Calculated properties

According to r2SCAN+rVV10, tetragonal LaTiGe (I4/mmm, #139) has a largest atomic moment of 1.03 μB, a magnetisation of 0.33 T, a size of the spin polarisation at Fermi level of 49 % and a lead of parallel spins over the best other order of 62 meV per magnetic atom.

At the r2SCAN+rVV10 level, tetragonal LiScBi (P4/nmm, #129) (remark: the magnetic order is undecided) shows a largest atomic moment of 0.55 μB, a magnetisation of 0.14 T, a size of the spin polarisation at Fermi level of 52 % and a lead of parallel spins over the best other order of 1 meV per magnetic atom.

According to DFT (r2SCAN), cubic SrNi2 (Fd-3m, #227) has a largest atomic moment of 0.16 μB, a magnetisation of 0.06 T, a size of the spin polarisation at Fermi level of 10 % and a lead of parallel spins over the best other order of 1 meV per magnetic atom.

According to DFT (r2SCAN), orthorhombic CuMgF4 (Cmmm, #65) has a largest atomic moment of 0.80 μB, a magnetisation of 0.00 T and a lead of parallel spins over the best other order of -4 meV per magnetic atom.